Simulation summary

Task: estimate the r2SCAN meta-GGA result for CuAu3Zn2 (Cmmm).
Answer: absorption of a small sphere in water (400 to 700 nm) 25 μm²/μm³ and absorption of a small sphere in water (700 to 1350 nm) 0.68 μm²/μm³